Calculated properties

Q: What does harmonic transition-state theory on r²SCAN+rVV10//rev-vdW-DF2 give for the reaction COOH* → CO2* + H* on Al-terminated D023-ZrAl3(110) (remark: the same calculation in rev-vdW-DF2 missed its lab check on barriers)?
A: The log10 of the rate constant of the forward reaction in s⁻¹ at 200 °C is 0.5, the log10 of the rate constant of the forward reaction in s⁻¹ at 300 °C is 2.7, the log10 of the rate constant of the forward reaction in s⁻¹ at 400 °C is 4.2 and the log₁₀(k_−1/s⁻¹), reverse step, per site with θ = 1 for each reacting adsorbate, T = 300 °C is 1.1.

Task: estimate the harmonic transition-state theory on optB88-vdW//rev-vdW-DF2 result for the reaction CH2OH* → CH2* + OH* on Al/Cu-terminated θ-CuAl2(101) (remark: the same calculation in rev-vdW-DF2 missed its lab check on barriers).
Answer: log10 of the rate constant of the forward reaction in s⁻¹ at 200 °C 7.6, log10 of the rate constant of the forward reaction in s⁻¹ at 300 °C 8.7, log10 of the rate constant of the forward reaction in s⁻¹ at 400 °C 9.5 and log₁₀(k_−1/s⁻¹), reverse step, per site with θ = 1 for each reacting adsorbate, T = 300 °C -2.1

Q: What does harmonic transition-state theory on rev-vdW-DF2 give for Al(C2H5)Cl* → Al(C2H5)* + Cl* on Al/Ru-terminated RuAl(110) (remark: this method missed its lab check on barriers)?
A: The log10 of the rate constant of the forward reaction in s⁻¹ at 200 °C is 11.6, the log10 of the rate constant of the forward reaction in s⁻¹ at 300 °C is 11.9, the log10 of the rate constant of the forward reaction in s⁻¹ at 400 °C is 12.1 and the log₁₀(k_−1/s⁻¹), reverse step, per site with θ = 1 for each reacting adsorbate, T = 300 °C is 11.3.

Q: What does harmonic transition-state theory on RPBE//rev-vdW-DF2 give for Mo(C6H6)2* → Mo(C6H6)* + C6H6* on Mo(110) precovered with 4.6 O atoms/nm² (1.75 nm² of surface per periodic cell) (remark: the path may rise further; only an estimate, as no saddle converged; may be too fast, as any rise to the separated fragments isn't counted)?
A: The log10 of the rate constant of the forward reaction in s⁻¹ at 200 °C is 4.3, the log10 of the rate constant of the forward reaction in s⁻¹ at 300 °C is 5.7 and the log10 of the rate constant of the forward reaction in s⁻¹ at 400 °C is 6.7.

Q: What does harmonic transition-state theory on optB88-vdW//rev-vdW-DF2 give for the elementary step SiH2I2* → SiH2I* + I* on the Cl-precovered (8.8 per nm²) Si-terminated RhSi(011) surface of MnP type, axes b < a < c (1.58 nm² of surface per periodic cell) (remark: the same calculation in rev-vdW-DF2 missed its lab check on clean surfaces' barriers; a lower path may have been missed)?
A: The log10 of the rate constant of the forward reaction in s⁻¹ at 200 °C is 3.9, the log10 of the rate constant of the forward reaction in s⁻¹ at 300 °C is 5.5, the log10 of the rate constant of the forward reaction in s⁻¹ at 400 °C is 6.6 and the log₁₀(k_−1/s⁻¹), reverse step, per site with θ = 1 for each reacting adsorbate, T = 300 °C is -1.6.

Q: What does harmonic transition-state theory on RPBE//rev-vdW-DF2 give for the reaction AlH3(N(CH3)3)* → AlH2(N(CH3)3)* + H* on Al/Rh-terminated RhAl(110) precovered with 11.9 F per nm² (1.01 nm² of surface per periodic cell) (remark: the surface itself rearranges; the layer rearranges into a lower form than its reference; an adsorbed state may be short-lived; it may split as it lands; the layer has a lower arrangement that the search missed; the saddle has no imaginary mode on a rigid slab; counts from the reactant's rearranged layer; may include a further rebuilding of the surface; the saddle is mainly another motion than the bond's breaking; may be too fast, as any rise to the separated fragments isn't counted)?
A: The log10 of the rate constant of the forward reaction in s⁻¹ at 200 °C is 9.8, the log10 of the rate constant of the forward reaction in s⁻¹ at 300 °C is 10.3 and the log10 of the rate constant of the forward reaction in s⁻¹ at 400 °C is 10.6.

Task: estimate the harmonic transition-state theory on r²SCAN+rVV10//rev-vdW-DF2 result for the reaction Ru(CH2CHCHCH2)(PhEt)* → Ru(PhEt)* + CH2CHCHCH2* on Ru(0001) precovered with 10.1 H per nm² (1.59 nm² cell, PhEt: ethylbenzene) (remark: the same calculation in rev-vdW-DF2 missed its lab check on clean surfaces' barriers; an adsorbate's ring lies on the surface, and has nearly left its metal; the barrier may be far too high, as the path may not begin at the reactant's lowest pose; the search may have missed a lower arrangement of the layer; the saddle is mainly another motion than the bond's breaking; may be too fast, as any rise to the separated fragments isn't counted).
Answer: log10 of the rate constant of the forward reaction in s⁻¹ at 200 °C -5.5, log10 of the rate constant of the forward reaction in s⁻¹ at 300 °C -2.0 and log10 of the rate constant of the forward reaction in s⁻¹ at 400 °C 0.4

Task: estimate the harmonic transition-state theory on optB88-vdW//rev-vdW-DF2 result for Rh(CH2CHCH2)* → Rh(CH2CHCH)* + H* on Rh(100) (remark: the same calculation in rev-vdW-DF2 missed its lab check on barriers).
Answer: log10 of the rate constant of the forward reaction in s⁻¹ at 200 °C 9.3, log10 of the rate constant of the forward reaction in s⁻¹ at 300 °C 9.9, log10 of the rate constant of the forward reaction in s⁻¹ at 400 °C 10.4 and log₁₀(k_−1/s⁻¹), reverse step, per site with θ = 1 for each reacting adsorbate, T = 300 °C 8.6

Task: estimate the harmonic transition-state theory on RPBE//rev-vdW-DF2 result for the reaction Hf(MeCp)2(NH2)* → Hf(MeCp)2* + NH2* on Hf/N-terminated HfN(100).
Answer: log10 of the rate constant of the forward reaction in s⁻¹ at 200 °C 5.5, log10 of the rate constant of the forward reaction in s⁻¹ at 300 °C 6.9, log10 of the rate constant of the forward reaction in s⁻¹ at 400 °C 8.0 and log₁₀(k_−1/s⁻¹), reverse step, per site with θ = 1 for each reacting adsorbate, T = 300 °C 8.3

Task: estimate the harmonic transition-state theory on rev-vdW-DF2 result for the reaction Co(acac)2* → Co(acac)* + acac* on Al/Co-terminated CoAl(110) (acac: acetylacetonate) (remark: this method missed its lab check on barriers; the program warned about an electronic state).
Answer: log10 of the rate constant of the forward reaction in s⁻¹ at 200 °C 0.2, log10 of the rate constant of the forward reaction in s⁻¹ at 300 °C 2.8, log10 of the rate constant of the forward reaction in s⁻¹ at 400 °C 4.6 and log₁₀(k_−1/s⁻¹), reverse step, per site with θ = 1 for each reacting adsorbate, T = 300 °C -1.5

Q: What does harmonic transition-state theory on RPBE//rev-vdW-DF2 give for the reaction Pt(CH3)3(Cp)* → Pt(CH3)3* + (Cp)* on Si-terminated PtSi(011) (axes b < a < c) precovered with 3.8 CH3 per nm² (1.58 nm² cell) (remark: the barrier may be too high, as the path starts above the reactants' lowest state; the saddle has no imaginary mode on a rigid slab; may be too fast, as any rise to the separated fragments isn't counted; further bonds break past the saddle; the reactant is unbound in this method, so this means little)?
A: The log10 of the rate constant of the forward reaction in s⁻¹ at 200 °C is -1.6, the log10 of the rate constant of the forward reaction in s⁻¹ at 300 °C is 0.9 and the log10 of the rate constant of the forward reaction in s⁻¹ at 400 °C is 2.7.

Task: estimate the harmonic transition-state theory on rev-vdW-DF2 result for the reaction iPr-amd* → CH3CH(CH3)NCCH3* + CH3CH(CH3)N* on Al-terminated Ni2Al3(10-11) (iPr-amd: N,N'-diisopropylacetamidinate) (remark: this method missed its lab check on barriers).
Answer: log10 of the rate constant of the forward reaction in s⁻¹ at 200 °C 7.3, log10 of the rate constant of the forward reaction in s⁻¹ at 300 °C 8.2, log10 of the rate constant of the forward reaction in s⁻¹ at 400 °C 8.8 and log₁₀(k_−1/s⁻¹), reverse step, per site with θ = 1 for each reacting adsorbate, T = 300 °C 0.3

Q: What does harmonic transition-state theory on rev-vdW-DF2 give for the reaction cyclo[C(CO)CHCHCHCH]* → cyclo[C(CO)CCHCHCH]* + H* on Pt(111) (remark: this method missed its lab check on barriers)?
A: The log10 of the rate constant of the forward reaction in s⁻¹ at 200 °C is 0.8, the log10 of the rate constant of the forward reaction in s⁻¹ at 300 °C is 3.1, the log10 of the rate constant of the forward reaction in s⁻¹ at 400 °C is 4.8, the log₁₀(k_−1/s⁻¹), reverse step, per site with θ = 1 for each reacting adsorbate, T = 300 °C is 6.8 and the log10 of the reactive sticking coefficient at 300 °C is 0.0.

Task: estimate the harmonic transition-state theory on optB88-vdW//rev-vdW-DF2 result for cyclo[C(CH3)(NCH3)N(CH3)SiH]* → SiHC(CH3)(NCH3)2* on Ni(111) (remark: the same calculation in rev-vdW-DF2 missed its lab check on barriers; only an estimate, as no saddle converged; further bonds break past the saddle).
Answer: log10 of the rate constant of the forward reaction in s⁻¹ at 200 °C -5.3, log10 of the rate constant of the forward reaction in s⁻¹ at 300 °C -2.1, log10 of the rate constant of the forward reaction in s⁻¹ at 400 °C 0.1 and 300 °C reverse rate constant, log10(k/s⁻¹) 4.4

Q: What does harmonic transition-state theory on RPBE//rev-vdW-DF2 give for the elementary step SiHI3* → SiI3* + H* on the Si-terminated ZrSi2(021) surface, axes c < a < b (remark: the path may rise further; only an estimate, as no saddle converged; the reactant is unbound in this method, so this means little)?
A: The log10 of the rate constant of the forward reaction in s⁻¹ at 200 °C is 13.0, the log10 of the rate constant of the forward reaction in s⁻¹ at 300 °C is 13.1 and the log10 of the rate constant of the forward reaction in s⁻¹ at 400 °C is 13.1.

Q: What does harmonic transition-state theory on optB88-vdW//rev-vdW-DF2 give for the surface reaction Si2H6* + F* → SiH3SiH2* + HF* on an Si/Ti-terminated C54-TiSi2(131) slab in the a < b < c axis setting (remark: the same calculation in rev-vdW-DF2 missed its lab check on barriers)?
A: The base-10 logarithm of the per-site forward rate constant in s⁻¹ at 200 °C and unit coverages is -10.3, the base-10 logarithm of the per-site forward rate constant in s⁻¹ at 300 °C and unit coverages is -6.3 and the base-10 logarithm of the per-site forward rate constant in s⁻¹ at 400 °C and unit coverages is -3.5.

Q: What does harmonic transition-state theory on rev-vdW-DF2 give for the reaction C2H5* → C2H4* + H* on Al-terminated Al3Ta(110) precovered with 4.3 C2H5 per nm² (1.4 nm² of surface per periodic cell) (remark: this method missed its lab check on clean surfaces' barriers)?
A: The log10 of the rate constant of the forward reaction in s⁻¹ at 200 °C is 2.0, the log10 of the rate constant of the forward reaction in s⁻¹ at 300 °C is 3.8, the log10 of the rate constant of the forward reaction in s⁻¹ at 400 °C is 5.1 and the log₁₀(k_−1/s⁻¹), reverse step, per site with θ = 1 for each reacting adsorbate, T = 300 °C is 3.5.

Task: estimate the harmonic transition-state theory on optB88-vdW//rev-vdW-DF2 result for the reaction Ir(EtCp)(cod)* → Ir(cyclo[C(CH2CH2)CHCHCHCH])(cod)* + H* on Ir(100) (cod: 1,5-cyclooctadiene) (remark: the same calculation in rev-vdW-DF2 missed its lab check on barriers).
Answer: log10 of the rate constant of the forward reaction in s⁻¹ at 200 °C 6.9, log10 of the rate constant of the forward reaction in s⁻¹ at 300 °C 7.9, log10 of the rate constant of the forward reaction in s⁻¹ at 400 °C 8.7 and log10 of the reactive sticking coefficient at 300 °C 0.0

Q: What does harmonic transition-state theory on RPBE//rev-vdW-DF2 give for Ni(N,N,N',N'-tetramethylethylenediamine)Cl2* + Al(C2H5)2* → Ni(N,N,N',N'-tetramethylethylenediamine)Cl* + Al(C2H5)2Cl* on Al-terminated NiAl(100) (tmeda: tetramethylethylenediamine) (remark: further bonds break past the saddle)?
A: The base-10 logarithm of the per-site forward rate constant in s⁻¹ at 200 °C and unit coverages is 6.5, the base-10 logarithm of the per-site forward rate constant in s⁻¹ at 300 °C and unit coverages is 7.4, the base-10 logarithm of the per-site forward rate constant in s⁻¹ at 400 °C and unit coverages is 8.1 and the log₁₀(k_−1/s⁻¹), reverse step, per site with θ = 1 for each reacting adsorbate, T = 300 °C is 7.1.

Q: What does harmonic transition-state theory on rev-vdW-DF2 give for the surface step CCCC* ⟶ CCC* + C* on the silicon-terminated (112) facet of tetragonal WSi2 (remark: this method missed its lab check on barriers; the surface itself rearranges)?
A: The log10 of the rate constant of the forward reaction in s⁻¹ at 200 °C is -1.9, the log10 of the rate constant of the forward reaction in s⁻¹ at 300 °C is 0.9, the log10 of the rate constant of the forward reaction in s⁻¹ at 400 °C is 2.9 and the log₁₀(k_−1/s⁻¹), reverse step, per site with θ = 1 for each reacting adsorbate, T = 300 °C is 2.5.

Q: What does harmonic transition-state theory on r²SCAN+rVV10//rev-vdW-DF2 give for H2O* → OH* + H* on Al/Cu-terminated η2-CuAl(001) (axes b < c < a) (remark: the same calculation in rev-vdW-DF2 missed its lab check on barriers)?
A: The log10 of the rate constant of the forward reaction in s⁻¹ at 200 °C is 7.7, the log10 of the rate constant of the forward reaction in s⁻¹ at 300 °C is 8.5, the log10 of the rate constant of the forward reaction in s⁻¹ at 400 °C is 9.1, the log₁₀(k_−1/s⁻¹), reverse step, per site with θ = 1 for each reacting adsorbate, T = 300 °C is 1.4 and the log10 of the reactive sticking coefficient at 300 °C is -0.2.

Task: estimate the harmonic transition-state theory on RPBE//rev-vdW-DF2 result for the step Ti(CH3)Cl3(ad) + Si(ad) → Ti(CH3)Cl2(ad) + SiCl(ad) on the Si/Ti termination of Ti5Si3(0001) (remark: the program warned about an electronic state; the barrier may be too low, as DFT didn't follow the whole path).
Answer: base-10 logarithm of the per-site forward rate constant in s⁻¹ at 200 °C and unit coverages 3.4, base-10 logarithm of the per-site forward rate constant in s⁻¹ at 300 °C and unit coverages 5.0, base-10 logarithm of the per-site forward rate constant in s⁻¹ at 400 °C and unit coverages 6.2 and log₁₀(k_−1/s⁻¹), reverse step, per site with θ = 1 for each reacting adsorbate, T = 300 °C 0.6

Task: estimate the harmonic transition-state theory on rev-vdW-DF2 result for the CH4* → CH3* + H* elementary reaction on Si-terminated CoSi2 ((111) facet) with a CH3 precoverage of 5.4 per nm² (1.12 nm² of surface per periodic cell) (remark: this method missed its lab check on clean surfaces' barriers; the surface itself rearranges).
Answer: log10 of the rate constant of the forward reaction in s⁻¹ at 200 °C -3.1, log10 of the rate constant of the forward reaction in s⁻¹ at 300 °C -0.8, log10 of the rate constant of the forward reaction in s⁻¹ at 400 °C 0.8 and common logarithm of the reaction probability per surface collision from the gas phase at 300 °C, layer blocking not included -12.3

Q: What does harmonic transition-state theory on optB88-vdW//rev-vdW-DF2 give for the splitting of surface-bound CoH(PF3)4 into surface-bound Co(PF3)4 and H on the Co/Si-terminated (100) face of CoSi already carrying 5.1 CH3 adsorbates per square nanometer (1.56 nm² of surface per periodic cell) (remark: the same calculation in rev-vdW-DF2 missed its lab check on clean surfaces' barriers; it may split as it lands; the barrier may be too high, as the path starts above the reactants' lowest state; may be too fast, as any rise to the separated fragments isn't counted)?
A: The log10 of the rate constant of the forward reaction in s⁻¹ at 200 °C is 9.6, the log10 of the rate constant of the forward reaction in s⁻¹ at 300 °C is 10.0 and the log10 of the rate constant of the forward reaction in s⁻¹ at 400 °C is 10.4.